Within GGA-PBEsol, Ti₂SrBaO₆ (Cm) is found to have a unit-cell parameter a of 5.588 Å, a cell parameter along the b axis of 5.578 Å and a c-axis lattice parameter of 7.883 Å.

Within optB88-vdW, Bi₃Cs₄Cl₃ (Cm) is found to have a ΔH_f of -1.2 eV atom⁻¹.

Within PBE+D3(BJ), a 2D sheet of NbHfSe₄ (P2/m) (2L) is found to have an electron work function of 5.0 eV.

PbSn₃SeS₃ (P4/mmm) was studied in vdW-DF2, where its ΔH_f equals -0.7 eV atom⁻¹.

Within PET-MAD-S 1.6 (machine-learned potential), a neutral Se-site vacancy in WSeTe (P3̄m1) (24-atom supercell, referenced to the pure elements) (remark: doubtful: it includes the strain energy of another functional's geometry) is found to have a defect formation enthalpy ΔH_f of 3.5 eV.

Within DFT-LDA, a 2D sheet of SnO (Pmn2₁) (4L) is found to have a CBM depth below vacuum of 3.7 eV. Measurements on SnO (P4/nmm) find an electron affinity of 3.8 eV (printed film about 4 nm thick, UPS).

Within rSCAN, Ti4PdPt3Sn3Si (R3m) is found to have a mean atomic volume of 19 Å³ per atom.

Within PBE0@PBE, Nb₂O₅ (Pmmn) is found to have a calculated electronic band gap of 4.9 eV. As measured, Nb2O5 (phase not stated) has a band gap of 3.4 eV (approximate).

Within DFT-LDA, I substituting for Se (site 1 of 2) in Ge₄SSe₂Te (Pm) (on 1 of 8 sublattice sites) (remark: doubtful: it includes the strain energy of another functional's geometry) is found to have a substitution energy E_sub of 0.4 eV.

Within GGA-PBEsol, a neutral Cu interstitial in ZnAg₂O₄ (I4₁/amd) (28-atom supercell) is found to have a largest displacement of a host atom of 2.266 Å.

Lu substituting for Na (next to 4 Hg and 4 Na) in HgNa₃ (I4/mmm) (on 1 of 24 sublattice sites) was studied in SCAN (remark: doubtful: it includes the strain energy of another functional's geometry), where its substitution energy E_sub equals 0.2 eV.

The (111) facet of face-centered cubic Au (d_slab = 14.2 Å) was studied in r²SCAN, where its specific surface energy equals 0.9 J m⁻². In experiments on Au (Fm-3m), the mean surface energy is 1.41 J/m² (near melting point).

InAlS₃ (R3c) was studied in GGA-PBEsol, where its average ε_∞ equals 8.352 and its long-wavelength index of refraction (isotropic average) equals 2.890.

Within GGA-PBE, Si₁₂C₁₀SnGe (Amm2) (remark: doubtful: it includes the strain energy of another functional's geometry) is found to have a ΔE_mix vs. Pmm2 Si₆C₅Ge and Pmm2 Si₆C₅Sn of 2.503 meV per atom.

A neutral W vacancy in NbW2CN2 (P-6m2) (24-atom cell) was studied in PBE+rVV10L (remark: doubtful), where its density of electronic states g(E) within roughly 0.4 eV on either side of the Fermi level equals 0.237 states/eV per atom.

Within GGA-PBE, Pd substituting for Ag in AlAg₂Mg (Fm3̄m) (on 1 of 16 sublattice sites) is found to have a density of electronic states g(E) within roughly 0.4 eV on either side of the Fermi level of 0.235 states/eV per atom.

Within GGA-PBEsol, a neutral Si-site vacancy (site 3 of 3) in ZrSi₃O₈ (P3) (36-atom supercell, referenced to the pure elements) is found to have a defect formation enthalpy ΔH_f of 14.9 eV.

Within GGA-PBE, the (100) facet of Hf₂CN (C2/m) (d_slab = 4.9 Å) is found to have a density of electronic states g(E) within roughly 0.2 eV on either side of the Fermi level of 0.467 states/eV per atom.

A neutral S-site vacancy in a sheet of PbS (36-atom supercell) was studied in DFT-LDA (remark: doubtful), where its CBM depth below vacuum equals 3.2 eV.

The (001) facet of SnCdNa₂S₄ (I4̄2m) (d_slab = 9.9 Å) was studied in GGA-PBEsol, where its ionization energy equals 6.1 eV.

The (100) facet of Si₂CGe (P4̄m2) (d_slab = 5.2 Å) was studied in GGA-PBEsol, where its electron work function equals 4.8 eV.

GeBi2S2Te2 (R3m) was studied in rVV10, where its lowest ω_opt(Γ) (< 0 if imaginary) equals 36.44 1/cm.

The (100) facet of Si₄C (I4̄m2) (d_slab = 3.5 Å) was studied in PET-OMat-S (machine-learned potential), where its specific surface energy equals 1.0 J m⁻².

TiZrSi₄ (P2/c) was studied in PET-MAD-S 1.6 (machine-learned potential), where its ΔH_f equals -0.5 eV atom⁻¹.

Within GGA-PBE, ZrTi3S2O6 (C2/m) (remark: doubtful: the gap is so narrow that the bands may be inverted) is found to have an electron band mass of 0.30 mₑ.

A 2D sheet of InS (P6₃/mmc) (3L) was studied in PET-MAD-S 1.6+D3(BJ) (machine-learned potential), where its energy of cleavage equals 0.3 J m⁻².

Within GFN1-xTB (tight binding), GeSi₃ (R3̄) is found to have a mean atomic volume of 21 Å³ per atom.

Within GGA-PBE, the (010) facet of GaSc₂N₃ (Immm) (d_slab = 6.7 Å) is found to have a calculated direct band gap of 1.155 eV.

Within GGA-PBEsol, TaCu₃Se₂S₂ (Cmm2) is found to have a mean atomic volume of 21 Å³ per atom.

Cu₄I₃Cl (P4̄3m) was studied in GFN1-xTB (tight binding), where its calculated electronic band gap equals 2.3 eV.

A sheet of PtS2 (P-3m1) (3 layers) was studied in DFT-LDA, where its CBM depth below vacuum equals 4.8 eV.

Pb substituting for In in In2GaAlO6 (P-6m2) (1 in 6) was studied in GGA-PBE, where its unit-cell parameter a equals 3.351 Å, its c-axis lattice parameter equals 12.19 Å, its mean dopant-site bond length (CN = 6) equals 2.354 Å and its volume change per atom equals 2.148 %.